Relaxed structures from a DFT study of these cases, among others:
- the reaction ZrH3* + F* + H2(g) → ZrH4* + HF(g) at a top Zr atom (originally bonded to 6 F) on β-ZrF4(-111)
- the reaction ZrH4* → Zr vacancy + ZrH4(g) at a top Zr atom (originally bonded to 6 F) on β-ZrF4(-111)
- the reaction Zr* + 4 F* → Zr vacancy + ZrF4(g) at a top Zr atom (originally bonded to 6 F) on β-ZrF4(-111)
- the reaction Zr* + 4 F* + 4 H2(g) → Zr vacancy + ZrH4(g) + 4 HF(g) at a top Zr atom (originally bonded to 6 F) on β-ZrF4(-111)
- the etch reaction ZrF4(s) + 4 H2(g) → ZrH4(g) + 4 HF(g) of bulk ZrF4 (C2/c)
- the reaction ZrH3* + F* + SiH4(g) → ZrH4* + SiH3F(g) at a top Zr atom (originally bonded to 6 F) on β-ZrF4(-111)
- the reaction Zr* + 4 F* + 4 SiH4(g) → Zr vacancy + ZrH4(g) + 4 SiH3F(g) at a top Zr atom (originally bonded to 6 F) on β-ZrF4(-111)
- a top Zr atom (originally bonded to 6 F) carrying 3 H (the surface has 3 F fewer) on β-ZrF4(-111)

They can include metastable forms and reference structures, such as a clean host or a free molecule. Learned potentials proposed many of the starting structures, and made any amorphous part.

A slab (F104H4Zr27), relaxed in r2SCAN+rVV10 with the first 40 atoms held:
135
Lattice="12.5928 0 0 -5.6259 14.2797 0 0 0 30" pbc="T T F"
F 6.562 5.092 6
F 6.148 13.282 6.018
F -0.37 8.184 6.238
F 1.135 10.67 6.421
F 6.27 8.835 6.526
F -0.159 4.394 6.559
F 0.443 13.901 6.705
F 3.51 0.959 6.776
F 0.489 1.557 6.794
F 4.364 11.042 6.801
F -3.847 11.376 6.829
F 8.179 2.036 6.931
F 2.119 6.652 6.933
F -2.265 6.295 7.135
F 5.268 2.695 7.272
Zr 12.093 0.12 7.498
Zr 0.02 9.569 7.461
F -1.667 10.677 7.642
F 10.385 1.208 7.726
Zr 5.885 4.556 7.659
F 4.163 5.598 7.713
Zr 5.387 9.849 7.846
Zr 4.942 0.502 7.925
Zr -1.109 5.087 8.024
F 9.955 3.728 8.215
F 3.912 8.376 8.154
F -2.123 13.208 8.306
F -4.617 13.315 8.34
F 6.993 10.913 8.529
F 7.528 3.866 8.616
F 1.436 8.527 8.563
Zr -3.421 11.593 8.655
F 5.202 13.104 8.728
Zr 8.681 2.07 8.759
F 0.542 6.084 8.799
Zr 2.582 6.747 8.757
F -1.248 8.412 8.835
F 6.688 1.378 8.873
F 6.454 6.139 8.859
F 0.396 10.797 9.154
F 8.794 0.081 9.417
F -0.135 1.056 9.446
F 6.246 8.615 9.362
F -3.4 9.61 9.406
F 3.909 1.525 9.521
F -0.363 3.663 9.466
F 5.022 3.951 9.52
F 4.332 10.818 9.491
F 0.018 13.437 9.501
F 2.647 4.75 9.602
F -1.979 6.077 9.75
F 4.318 6.809 10.081
F 10.331 2.093 10.237
F 8.277 7.29 10.155
F -1.785 11.534 10.179
F 2.096 12.158 10.197
Zr 4.034 12.664 10.33
Zr -2.419 7.982 10.426
F 1.647 2.643 10.597
F -4.296 12.061 10.608
Zr 3.629 3.132 10.699
F 7.965 2.632 10.79
F 1.876 7.243 10.848
Zr 6.219 7.171 10.757
Zr 0.096 11.917 10.861
Zr -0.377 2.307 11.048
F -0.483 7.932 11.145
F 5.902 12.743 11.107
F 6.769 5.176 11.194
F 0.809 9.975 11.448
F 5.591 2.769 11.55
F 5.642 9.015 11.653
F 0.222 0.448 11.791
F -0.849 4.223 11.84
F 3.665 4.724 11.929
F -2.61 9.333 11.871
F 3.98 11.35 11.928
F -0.586 13.753 11.886
F 3.567 14.016 11.859
F -2.468 6.696 12.137
F 3.42 1.77 12.196
F 9.211 4.333 12.201
F 3.109 8.997 12.21
F -3.162 13.675 12.3
Zr 7.28 3.648 12.436
F 7.47 7.355 12.417
F 5.038 6.723 12.471
Zr 1.077 8.213 12.508
F -1.038 11.357 12.545
F 1.382 12.184 12.536
Zr 7.51 12.78 12.504
F 10.816 1.875 12.638
F 0.706 2.572 12.943
F -3.838 11.187 13.078
F -0.018 6.535 13.183
F 6.242 11.201 13.209
Zr 4.659 9.822 13.299
F 8.083 2.031 13.436
Zr -1.729 5.197 13.434
F 5.61 4.183 13.527
F 2.479 6.977 13.514
F 5.489 13.604 13.515
Zr 4.016 0.069 13.564
H 2.131 4.786 13.57
F -0.781 8.866 13.57
Zr 9.666 0.616 13.777
F 7.69 5.202 13.888
Zr 3.925 5.466 13.879
F 5.238 1.472 14.05
F 1.515 9.71 13.956
Zr -2.203 10.338 13.996
H 3.597 3.593 14.186
F 8.977 8.714 14.155
F 6.376 8.825 14.214
F -4.775 13.412 14.266
F 3.508 11.219 14.356
F -2.233 12.624 14.44
F 2.639 13.606 14.428
F 10.099 3.77 14.461
F -0.075 4.446 14.519
Zr 7.608 7.195 14.539
F 0.106 13.346 14.451
F 2.628 1.331 14.597
Zr 1.745 3.288 14.619
F 9.718 6.397 14.637
Zr 1.438 11.757 14.6
F 3.974 8.715 14.694
F 5.581 6.364 14.926
F -0.373 10.912 15.006
H 2.822 4.918 15.445
F 10.207 1.121 15.498
F -2.733 10.374 15.8
H 1.398 3.283 16.422
F 7.74 7.315 16.402
F 1.813 11.885 16.435

A slab (F104H4Zr27), relaxed in r2SCAN+rVV10 with the first 40 atoms held:
135
Lattice="12.5928 0 0 -5.6259 14.2797 0 0 0 30" pbc="T T F"
F 6.562 5.092 6
F 6.148 13.282 6.018
F -0.37 8.184 6.238
F 1.135 10.67 6.421
F 6.27 8.835 6.526
F -0.159 4.394 6.559
F 0.443 13.901 6.705
F 3.51 0.959 6.776
F 0.489 1.557 6.794
F 4.364 11.042 6.801
F -3.847 11.376 6.829
F 8.179 2.036 6.931
F 2.119 6.652 6.933
F -2.265 6.295 7.135
F 5.268 2.695 7.272
Zr 12.093 0.12 7.498
Zr 0.02 9.569 7.461
F -1.667 10.677 7.642
F 10.385 1.208 7.726
Zr 5.885 4.556 7.659
F 4.163 5.598 7.713
Zr 5.387 9.849 7.846
Zr 4.942 0.502 7.925
Zr -1.109 5.087 8.024
F 9.955 3.728 8.215
F 3.912 8.376 8.154
F -2.123 13.208 8.306
F -4.617 13.315 8.34
F 6.993 10.913 8.529
F 7.528 3.866 8.616
F 1.436 8.527 8.563
Zr -3.421 11.593 8.655
F 5.202 13.104 8.728
Zr 8.681 2.07 8.759
F 0.542 6.084 8.799
Zr 2.582 6.747 8.757
F -1.248 8.412 8.835
F 6.688 1.378 8.873
F 6.454 6.139 8.859
F 0.396 10.797 9.154
F 8.795 0.084 9.418
F 6.237 8.615 9.368
F -3.4 9.611 9.405
F -0.142 1.046 9.451
F 3.911 1.526 9.516
F -0.364 3.656 9.461
F 5.023 3.96 9.526
F 4.333 10.82 9.492
F 0.018 13.439 9.499
F 2.644 4.747 9.593
F -1.98 6.074 9.745
F 4.317 6.802 10.076
F 10.333 2.094 10.246
F 8.273 7.296 10.157
F -1.786 11.536 10.179
F 2.097 12.162 10.198
Zr 4.035 12.665 10.331
Zr -2.419 7.981 10.425
F 1.646 2.629 10.576
F -4.3 12.057 10.604
Zr 3.626 3.132 10.695
F 7.971 2.644 10.801
F 1.878 7.248 10.85
Zr 6.217 7.165 10.759
Zr 0.094 11.921 10.861
Zr -0.373 2.305 11.044
F -0.479 7.927 11.149
F 5.904 12.76 11.107
F 6.8 5.172 11.197
F 0.814 9.978 11.442
F 5.59 2.773 11.549
F 5.639 9.003 11.662
F 0.232 0.459 11.804
F -0.825 4.22 11.839
F 3.592 4.701 11.948
F -2.608 9.331 11.869
F 3.987 11.357 11.929
F -0.589 13.75 11.884
F 3.573 14.025 11.858
F -2.466 6.691 12.12
F 3.423 1.762 12.184
F 3.111 9.008 12.209
F 9.234 4.292 12.281
F -3.162 13.665 12.292
F 7.466 7.34 12.422
Zr 7.27 3.645 12.452
F 5.031 6.695 12.454
Zr 1.079 8.227 12.505
F -1.034 11.351 12.542
F 1.383 12.186 12.536
Zr 7.513 12.778 12.502
F 10.843 1.881 12.656
F 0.769 2.592 12.939
F -3.841 11.18 13.07
F -0.022 6.55 13.218
F 6.244 11.201 13.203
Zr 4.661 9.826 13.304
Zr -1.691 5.206 13.432
F 8.098 2.042 13.458
F 5.576 4.183 13.52
F 2.478 6.993 13.509
F 5.494 13.601 13.516
Zr 4.006 0.072 13.563
H 2.065 4.824 13.634
F -0.778 8.874 13.566
Zr 9.673 0.614 13.777
F 7.672 5.178 13.911
Zr 3.899 5.469 13.888
F 5.236 1.474 14.039
F 1.516 9.717 13.954
Zr -2.206 10.34 13.997
H 3.539 3.59 14.21
F 8.978 8.709 14.156
F 6.378 8.828 14.215
F -4.773 13.396 14.268
H 0.018 4.455 14.375
F 3.508 11.223 14.355
F -2.233 12.612 14.429
F 2.638 13.612 14.422
F 10.278 3.785 14.547
Zr 7.604 7.188 14.541
F 0.101 13.351 14.454
F 2.607 1.296 14.575
F 9.711 6.382 14.618
Zr 1.435 11.765 14.601
Zr 1.691 3.285 14.656
F 3.975 8.718 14.696
F 5.585 6.375 14.913
F -0.372 10.914 15.009
F 10.203 1.115 15.503
H 2.878 4.987 15.477
F -2.732 10.371 15.801
F 7.749 7.312 16.404
F 1.816 11.896 16.435
F 1.184 3.133 16.47

A slab (F104H4Zr27), relaxed in r2SCAN+rVV10 with the first 40 atoms held:
135
Lattice="12.5928 0 0 -5.6259 14.2797 0 0 0 30" pbc="T T F"
F 6.562 5.092 6
F 6.148 13.282 6.018
F -0.37 8.184 6.238
F 1.135 10.67 6.421
F 6.27 8.835 6.526
F -0.159 4.394 6.559
F 0.443 13.901 6.705
F 3.51 0.959 6.776
F 0.489 1.557 6.794
F 4.364 11.042 6.801
F -3.847 11.376 6.829
F 8.179 2.036 6.931
F 2.119 6.652 6.933
F -2.265 6.295 7.135
F 5.268 2.695 7.272
Zr 12.093 0.12 7.498
Zr 0.02 9.569 7.461
F -1.667 10.677 7.642
F 10.385 1.208 7.726
Zr 5.885 4.556 7.659
F 4.163 5.598 7.713
Zr 5.387 9.849 7.846
Zr 4.942 0.502 7.925
Zr -1.109 5.087 8.024
F 9.955 3.728 8.215
F 3.912 8.376 8.154
F -2.123 13.208 8.306
F -4.617 13.315 8.34
F 6.993 10.913 8.529
F 7.528 3.866 8.616
F 1.436 8.527 8.563
Zr -3.421 11.593 8.655
F 5.202 13.104 8.728
Zr 8.681 2.07 8.759
F 0.542 6.084 8.799
Zr 2.582 6.747 8.757
F -1.248 8.412 8.835
F 6.688 1.378 8.873
F 6.454 6.139 8.859
F 0.396 10.797 9.154
F -0.309 3.584 9.343
F 8.809 0.088 9.436
F 6.239 8.596 9.356
F -3.399 9.62 9.406
F -0.2 0.933 9.48
F 4.998 4.005 9.545
F 4.375 10.827 9.519
F 0.048 13.413 9.462
F 4.007 1.534 9.621
F 2.636 4.779 9.681
F -1.968 6.066 9.742
F 4.319 6.793 10.056
F 8.284 7.299 10.141
F -1.764 11.553 10.185
F 2.135 12.151 10.211
F 10.313 2.128 10.257
F 1.694 2.509 10.378
Zr -2.408 7.982 10.425
Zr 4.074 12.677 10.355
F -4.27 12.09 10.615
Zr 3.593 3.189 10.732
Zr 6.224 7.129 10.743
F 7.9 2.599 10.803
F 1.897 7.269 10.815
Zr 0.128 11.921 10.852
Zr -0.337 2.304 10.965
F -0.467 7.871 11.146
F 5.948 12.869 11.113
F 6.854 5.153 11.173
F 0.797 9.964 11.452
F 5.508 2.842 11.596
F 5.644 8.959 11.638
F -0.825 4.237 11.679
F -2.513 9.371 11.826
F 0.382 0.523 11.862
F -0.479 13.784 11.85
F 3.625 14.054 11.87
F 4.053 11.377 11.963
F -2.511 6.672 12.104
F 9.272 4.227 12.159
F 3.278 4.56 12.214
F 3.143 9.021 12.207
F -3.023 13.668 12.319
F 3.213 1.994 12.384
F 5 6.569 12.4
F 7.452 7.353 12.401
H 0.847 2.724 12.526
Zr 7.28 3.639 12.459
Zr 1.1 8.196 12.5
Zr -5.016 12.807 12.506
F -1.003 11.435 12.559
F 1.429 12.146 12.552
F 10.972 1.906 12.674
F -3.757 11.219 13.081
F 6.313 11.225 13.127
F -0.05 6.502 13.206
Zr -1.714 5.129 13.338
Zr 4.752 9.783 13.292
F 8.154 2.036 13.439
F 2.449 6.925 13.437
F -0.711 8.885 13.543
F 5.583 13.643 13.531
F 5.639 4.237 13.565
Zr -1.478 14.247 13.594
Zr 9.745 0.646 13.778
F 7.828 5.18 13.821
F 5.373 1.433 13.872
F 1.591 9.671 13.972
Zr -2.123 10.36 14.009
F -0.011 4.157 14.148
Zr 4.004 5.578 14.083
F 9.102 8.75 14.053
Zr 1.815 3.048 14.165
F 6.513 8.922 14.185
F -4.679 13.42 14.266
H 2.16 4.894 14.361
F 3.618 11.105 14.427
F 2.776 13.542 14.39
H 3.647 3.648 14.506
F 10.128 3.806 14.5
Zr 7.778 7.223 14.503
F -2.146 12.564 14.523
F 0.216 13.325 14.493
F 2.82 1.148 14.628
F 9.842 6.407 14.59
F 4.103 8.491 14.553
Zr 1.556 11.71 14.605
F 5.894 6.477 14.791
F -0.268 10.9 15.003
F 10.189 1.131 15.529
H 1.056 2.478 15.711
F -2.624 10.297 15.819
F 3.713 5.814 15.926
F 7.938 7.437 16.357
F 1.902 11.882 16.441

A slab (F104H4Zr27), relaxed in r2SCAN+rVV10 with the first 40 atoms held:
135
Lattice="12.5928 0 0 -5.6259 14.2797 0 0 0 30" pbc="T T F"
F 6.562 5.092 6
F 6.148 13.282 6.018
F -0.37 8.184 6.238
F 1.135 10.67 6.421
F 6.27 8.835 6.526
F -0.159 4.394 6.559
F 0.443 13.901 6.705
F 3.51 0.959 6.776
F 0.489 1.557 6.794
F 4.364 11.042 6.801
F -3.847 11.376 6.829
F 8.179 2.036 6.931
F 2.119 6.652 6.933
F -2.265 6.295 7.135
F 5.268 2.695 7.272
Zr 12.093 0.12 7.498
Zr 0.02 9.569 7.461
F -1.667 10.677 7.642
F 10.385 1.208 7.726
Zr 5.885 4.556 7.659
F 4.163 5.598 7.713
Zr 5.387 9.849 7.846
Zr 4.942 0.502 7.925
Zr -1.109 5.087 8.024
F 9.955 3.728 8.215
F 3.912 8.376 8.154
F -2.123 13.208 8.306
F -4.617 13.315 8.34
F 6.993 10.913 8.529
F 7.528 3.866 8.616
F 1.436 8.527 8.563
Zr -3.421 11.593 8.655
F 5.202 13.104 8.728
Zr 8.681 2.07 8.759
F 0.542 6.084 8.799
Zr 2.582 6.747 8.757
F -1.248 8.412 8.835
F 6.688 1.378 8.873
F 6.454 6.139 8.859
F 0.396 10.797 9.154
F 8.801 0.086 9.424
F -0.337 3.627 9.412
F 6.235 8.608 9.375
F -3.402 9.61 9.389
F -0.159 0.998 9.468
F 3.952 1.581 9.523
F 4.366 10.826 9.513
F 0.039 13.417 9.465
F 5.019 4.01 9.559
F 2.664 4.793 9.714
F -1.977 6.066 9.75
F 4.313 6.809 10.051
F 8.274 7.301 10.152
F -1.772 11.551 10.184
F 2.123 12.151 10.192
F 10.327 2.109 10.263
Zr 4.057 12.677 10.344
Zr -2.419 7.986 10.418
F 1.673 2.596 10.529
F -4.302 12.046 10.596
Zr 3.633 3.165 10.743
Zr 6.212 7.126 10.745
F 7.928 2.617 10.806
F 1.883 7.284 10.812
Zr 0.122 11.916 10.85
Zr -0.348 2.308 11.017
F 5.928 12.86 11.103
F 6.884 5.165 11.169
F -0.488 7.854 11.157
F 0.762 9.954 11.447
F 5.566 2.865 11.607
F 5.574 8.925 11.658
F 0.333 0.506 11.85
F -0.777 4.228 11.789
F -2.531 9.376 11.815
F -0.475 13.78 11.842
F 3.593 14.052 11.861
F 4.032 11.382 11.953
F 3.454 1.692 12.145
F -2.541 6.691 12.124
F 9.292 4.244 12.151
F 3.093 9.049 12.217
F 3.248 4.402 12.312
F -3.082 13.602 12.269
F 4.98 6.481 12.377
F 7.417 7.385 12.41
Zr 7.299 3.666 12.468
Zr 1.08 8.197 12.506
F 1.436 12.129 12.531
Zr -5.04 12.792 12.491
F -1.011 11.436 12.558
F 10.926 1.905 12.688
H 0.825 2.608 12.759
F -3.792 11.201 13.073
F 6.284 11.213 13.115
F -0.067 6.516 13.234
Zr 4.71 9.803 13.297
F 8.119 2.036 13.442
Zr -1.762 5.174 13.372
F 2.46 6.915 13.395
Zr 4.093 0.025 13.518
F -0.749 8.897 13.548
F 5.533 13.623 13.525
F 5.646 4.212 13.612
Zr 9.708 0.631 13.775
F 7.829 5.228 13.801
F 5.258 1.463 14.038
F 1.54 9.676 13.987
Zr -2.151 10.385 14.002
Zr 3.988 5.556 14.098
F 9.081 8.767 14.057
F 6.48 8.943 14.205
F -0.091 4.242 14.318
F -4.729 13.398 14.258
Zr 1.683 3.138 14.425
H 2.128 4.968 14.38
F 3.568 11.126 14.416
F 0.182 13.332 14.413
F 2.73 13.555 14.407
F 2.636 1.244 14.463
F 10.057 3.835 14.503
Zr 7.745 7.262 14.514
F -2.186 12.634 14.476
H 3.58 3.663 14.637
F 9.819 6.447 14.633
F 4.067 8.514 14.56
Zr 1.497 11.727 14.597
F 5.868 6.488 14.779
F -0.325 10.922 15.021
F 10.206 1.155 15.503
F -2.698 10.371 15.801
F 3.683 5.888 15.926
H 1.023 2.657 16.048
F 7.89 7.462 16.371
F 1.854 11.897 16.431

A slab (F104H4Zr27), relaxed in r2SCAN+rVV10 with the first 40 atoms held:
135
Lattice="12.5928 0 0 -5.6259 14.2797 0 0 0 30" pbc="T T F"
F 6.562 5.092 6
F 6.148 13.282 6.018
F -0.37 8.184 6.238
F 1.135 10.67 6.421
F 6.27 8.835 6.526
F -0.159 4.394 6.559
F 0.443 13.901 6.705
F 3.51 0.959 6.776
F 0.489 1.557 6.794
F 4.364 11.042 6.801
F -3.847 11.376 6.829
F 8.179 2.036 6.931
F 2.119 6.652 6.933
F -2.265 6.295 7.135
F 5.268 2.695 7.272
Zr 12.093 0.12 7.498
Zr 0.02 9.569 7.461
F -1.667 10.677 7.642
F 10.385 1.208 7.726
Zr 5.885 4.556 7.659
F 4.163 5.598 7.713
Zr 5.387 9.849 7.846
Zr 4.942 0.502 7.925
Zr -1.109 5.087 8.024
F 9.955 3.728 8.215
F 3.912 8.376 8.154
F -2.123 13.208 8.306
F -4.617 13.315 8.34
F 6.993 10.913 8.529
F 7.528 3.866 8.616
F 1.436 8.527 8.563
Zr -3.421 11.593 8.655
F 5.202 13.104 8.728
Zr 8.681 2.07 8.759
F 0.542 6.084 8.799
Zr 2.582 6.747 8.757
F -1.248 8.412 8.835
F 6.688 1.378 8.873
F 6.454 6.139 8.859
F 0.396 10.797 9.154
F -0.271 3.678 9.395
F 4.728 3.964 9.432
F 6.24 8.559 9.377
F -3.385 9.596 9.445
F 0.122 13.374 9.352
F 8.839 0.113 9.497
F 12.244 0.88 9.518
F 4.032 1.49 9.608
F 4.465 10.84 9.573
F 2.484 4.829 9.753
F -1.985 6.105 9.766
F 1.708 2.166 9.866
F 4.353 6.778 10.023
F -1.735 11.568 10.171
F 2.217 12.139 10.151
F 10.343 2.217 10.256
F 8.29 7.291 10.36
Zr 4.13 12.718 10.378
Zr -2.367 8.008 10.467
F -4.248 12.062 10.621
Zr 3.318 3.118 10.702
Zr 6.255 7.052 10.746
F 7.918 2.512 10.79
F 1.946 7.337 10.789
Zr 0.192 11.968 10.8
Zr -0.225 2.342 10.913
F -0.456 8.036 11.141
F 6.015 12.914 11.118
F 5.389 2.751 11.292
F 6.596 5.038 11.28
F 0.927 10.048 11.412
F 5.82 8.952 11.71
F -0.331 13.817 11.721
F 0.602 0.6 11.827
F 1.322 3.387 11.806
F -1.26 4.144 11.765
F -2.554 9.369 11.907
F 3.786 14.058 11.924
F 4.051 11.359 11.999
F 3.727 4.52 12.203
F -2.45 6.656 12.227
F 3.219 8.954 12.182
F -2.894 13.561 12.244
F 3.378 1.714 12.266
F 4.907 6.743 12.315
Zr 6.946 3.164 12.42
Zr 1.17 8.302 12.467
F -0.904 11.433 12.49
F 1.525 12.262 12.491
Zr -4.92 12.87 12.496
F 11.224 1.824 12.652
F 8.641 4.356 12.65
F 0.332 6.374 12.731
F 7.322 7.156 12.676
F 6.355 11.223 13.03
Zr 4.784 9.834 13.241
F -3.742 11.215 13.16
F 8.328 1.877 13.344
H 2.531 6.511 13.306
F 5.872 1.629 13.372
Zr 4.237 0.103 13.451
Zr 10.605 5.006 13.452
F -0.623 8.95 13.515
F 5.768 13.636 13.536
F 5.781 4.261 13.749
Zr 9.972 0.711 13.828
F 1.734 9.924 13.842
Zr 4.222 5.781 13.923
F -0.048 4.226 14.035
Zr -2.012 10.466 13.98
F 4.233 8.126 14.245
F -3.326 8.695 14.19
F -4.481 13.53 14.222
H 2.698 4.581 14.357
H 1.265 7.728 14.393
F 6.47 9.148 14.385
F -1.991 12.634 14.364
F 0.347 13.521 14.386
F 2.991 13.547 14.375
F 10.139 3.404 14.455
F 3.797 11.04 14.534
F 8.951 5.933 14.596
Zr 1.657 11.874 14.55
Zr 1.146 5.818 14.673
Zr 7.719 7.536 14.711
F -1.102 6.273 14.763
F 3.659 1.14 14.914
F -0.162 11.035 14.947
F 5.968 6.409 14.991
H 3.055 6.298 15.339
F 10.385 0.949 15.637
F -2.533 10.434 15.789
F 1.98 11.974 16.4
F 0.937 5.758 16.549
F 7.822 7.763 16.572

A slab (F104H4Zr27), relaxed in r2SCAN+rVV10 with the first 40 atoms held:
135
Lattice="12.5928 0 0 -5.6259 14.2797 0 0 0 30" pbc="T T F"
F 6.562 5.092 6
F 6.148 13.282 6.018
F -0.37 8.184 6.238
F 1.135 10.67 6.421
F 6.27 8.835 6.526
F -0.159 4.394 6.559
F 0.443 13.901 6.705
F 3.51 0.959 6.776
F 0.489 1.557 6.794
F 4.364 11.042 6.801
F -3.847 11.376 6.829
F 8.179 2.036 6.931
F 2.119 6.652 6.933
F -2.265 6.295 7.135
F 5.268 2.695 7.272
Zr 12.093 0.12 7.498
Zr 0.02 9.569 7.461
F -1.667 10.677 7.642
F 10.385 1.208 7.726
Zr 5.885 4.556 7.659
F 4.163 5.598 7.713
Zr 5.387 9.849 7.846
Zr 4.942 0.502 7.925
Zr -1.109 5.087 8.024
F 9.955 3.728 8.215
F 3.912 8.376 8.154
F -2.123 13.208 8.306
F -4.617 13.315 8.34
F 6.993 10.913 8.529
F 7.528 3.866 8.616
F 1.436 8.527 8.563
Zr -3.421 11.593 8.655
F 5.202 13.104 8.728
Zr 8.681 2.07 8.759
F 0.542 6.084 8.799
Zr 2.582 6.747 8.757
F -1.248 8.412 8.835
F 6.688 1.378 8.873
F 6.454 6.139 8.859
F 0.396 10.797 9.154
F -0.27 3.678 9.393
F 4.727 3.964 9.432
F 6.24 8.559 9.379
F -3.384 9.595 9.447
F 0.122 13.374 9.352
F 8.838 0.113 9.497
F 12.245 0.877 9.517
F 4.03 1.489 9.606
F 4.467 10.842 9.573
F 2.483 4.829 9.753
F -1.985 6.105 9.766
F 1.708 2.167 9.86
F 4.353 6.778 10.025
F -1.734 11.568 10.17
F 2.218 12.14 10.151
F 10.344 2.216 10.252
F 8.291 7.29 10.36
Zr 4.131 12.72 10.381
Zr -2.366 8.007 10.467
F -4.247 12.061 10.623
Zr 3.317 3.117 10.7
Zr 6.255 7.052 10.747
F 7.918 2.516 10.789
F 1.947 7.338 10.788
Zr 0.192 11.968 10.8
Zr -0.222 2.339 10.909
F -0.457 8.038 11.144
F 6.017 12.912 11.119
F 5.387 2.744 11.287
F 6.592 5.036 11.28
F 0.929 10.049 11.412
F 5.825 8.953 11.713
F -0.331 13.818 11.721
F 0.611 0.596 11.821
F 1.322 3.386 11.803
F -1.265 4.142 11.762
F -2.557 9.362 11.912
F 3.794 14.063 11.925
F 4.052 11.359 12
F 3.729 4.52 12.202
F -2.448 6.644 12.23
F 3.223 8.953 12.18
F -2.891 13.556 12.245
F 3.375 1.713 12.262
F 4.909 6.745 12.318
Zr 6.94 3.16 12.418
Zr 1.174 8.304 12.468
F -0.905 11.431 12.488
F 1.524 12.266 12.489
Zr -4.92 12.87 12.498
F 11.236 1.818 12.64
F 8.636 4.351 12.653
F 0.338 6.373 12.728
F 7.326 7.151 12.676
F 6.355 11.227 13.038
Zr 4.785 9.834 13.243
F -3.741 11.214 13.164
F 8.315 1.866 13.335
H 2.532 6.514 13.304
F 5.862 1.633 13.374
Zr 10.597 4.992 13.449
Zr 4.235 0.102 13.452
F -0.619 8.951 13.517
F 5.77 13.647 13.539
F 5.78 4.26 13.749
Zr 9.977 0.729 13.833
F 1.74 9.926 13.841
Zr 4.221 5.78 13.922
F -0.057 4.22 14.031
Zr -2.008 10.466 13.982
F 4.232 8.131 14.248
F -3.321 8.69 14.198
F -4.478 13.533 14.222
H 2.694 4.579 14.349
F 10.141 3.355 14.424
H 1.265 7.726 14.394
F 6.474 9.142 14.383
F -1.989 12.633 14.367
F 0.349 13.525 14.384
F 2.996 13.556 14.371
F 3.8 11.043 14.536
Zr 1.664 11.881 14.548
F 8.948 5.917 14.6
Zr 1.143 5.814 14.667
Zr 7.722 7.53 14.711
F -1.111 6.264 14.755
F 3.65 1.142 14.909
F -0.154 11.038 14.942
F 5.966 6.41 14.988
H 3.051 6.294 15.339
F 10.385 0.939 15.647
F -2.523 10.432 15.793
F 1.98 11.983 16.399
F 0.928 5.741 16.542
F 7.825 7.756 16.571

A slab (F104H4Zr27), relaxed in r2SCAN+rVV10 with the first 40 atoms held:
135
Lattice="12.5928 0 0 -5.6259 14.2797 0 0 0 30" pbc="T T F"
F 6.562 5.092 6
F 6.148 13.282 6.018
F -0.37 8.184 6.238
F 1.135 10.67 6.421
F 6.27 8.835 6.526
F -0.159 4.394 6.559
F 0.443 13.901 6.705
F 3.51 0.959 6.776
F 0.489 1.557 6.794
F 4.364 11.042 6.801
F -3.847 11.376 6.829
F 8.179 2.036 6.931
F 2.119 6.652 6.933
F -2.265 6.295 7.135
F 5.268 2.695 7.272
Zr 12.093 0.12 7.498
Zr 0.02 9.569 7.461
F -1.667 10.677 7.642
F 10.385 1.208 7.726
Zr 5.885 4.556 7.659
F 4.163 5.598 7.713
Zr 5.387 9.849 7.846
Zr 4.942 0.502 7.925
Zr -1.109 5.087 8.024
F 9.955 3.728 8.215
F 3.912 8.376 8.154
F -2.123 13.208 8.306
F -4.617 13.315 8.34
F 6.993 10.913 8.529
F 7.528 3.866 8.616
F 1.436 8.527 8.563
Zr -3.421 11.593 8.655
F 5.202 13.104 8.728
Zr 8.681 2.07 8.759
F 0.542 6.084 8.799
Zr 2.582 6.747 8.757
F -1.248 8.412 8.835
F 6.688 1.378 8.873
F 6.454 6.139 8.859
F 0.396 10.797 9.154
F -0.272 3.684 9.396
F 4.733 3.959 9.432
F 6.242 8.555 9.384
F 0.119 13.375 9.35
F 8.829 0.111 9.486
F 12.247 0.869 9.516
F -3.378 9.591 9.451
F 4.005 1.478 9.586
F 4.471 10.845 9.579
F 2.49 4.829 9.754
F -1.989 6.094 9.769
F 1.698 2.167 9.853
F 4.355 6.782 10.068
F 10.35 2.209 10.244
F -1.742 11.564 10.165
F 2.213 12.136 10.16
F 8.307 7.272 10.345
Zr 4.125 12.729 10.38
Zr -2.359 7.997 10.468
F -4.25 12.056 10.624
Zr 3.32 3.102 10.688
Zr 6.271 7.042 10.747
F 1.899 7.369 10.732
F 7.933 2.529 10.789
Zr 0.178 11.972 10.802
Zr -0.217 2.333 10.9
F 6.015 12.91 11.117
F 5.404 2.661 11.235
F -0.473 7.915 11.203
F 6.597 5.007 11.268
F 0.826 10.038 11.414
F 5.835 8.927 11.726
F -0.333 13.836 11.718
F 0.624 0.59 11.812
F 1.321 3.406 11.79
F -1.302 4.148 11.754
F -2.555 9.338 11.915
F 3.802 14.087 11.913
F 4.042 11.386 12.01
F 3.233 8.986 12.116
F 3.364 1.701 12.245
F 3.822 4.474 12.168
F -2.449 6.589 12.263
F -2.897 13.54 12.257
Zr 6.899 3.135 12.405
F 5.017 6.695 12.376
Zr 1.185 8.308 12.48
F -0.945 11.48 12.493
F 1.507 12.254 12.485
Zr -4.93 12.865 12.499
F 11.257 1.813 12.619
F 8.603 4.325 12.681
F 7.39 7.141 12.663
H 0.266 6.567 12.927
F 2.513 6.487 12.974
F 6.348 11.222 13.034
Zr 4.764 9.84 13.225
F -3.745 11.205 13.173
F 8.257 1.824 13.304
F 5.804 1.66 13.4
Zr 4.222 0.091 13.457
Zr 10.525 4.928 13.455
F -0.628 8.987 13.52
F 5.756 13.669 13.53
Zr 9.974 0.767 13.833
F 5.788 4.267 13.771
F 1.77 9.932 13.826
Zr 4.208 5.751 13.928
F -0.116 4.178 13.976
Zr -2.003 10.479 13.996
F 4.191 8.144 14.214
F -3.329 8.684 14.222
F -4.497 13.52 14.228
F 2.997 13.57 14.347
F 10.111 3.21 14.383
F 2.715 4.369 14.407
H 1.183 7.729 14.383
F 6.454 9.121 14.375
F -2.002 12.636 14.404
F 0.349 13.534 14.376
Zr 1.094 5.797 14.53
F 3.813 11.054 14.542
Zr 1.683 11.894 14.545
F 8.919 5.881 14.627
Zr 7.713 7.528 14.698
F -1.129 6.154 14.785
F 3.603 1.128 14.901
F -0.135 11.056 14.93
F 5.914 6.412 14.969
H 2.964 6.408 15.27
F 10.378 0.886 15.658
F -2.493 10.418 15.813
H 0.976 6.37 16.258
F 1.984 12.007 16.398
F 7.782 7.703 16.567
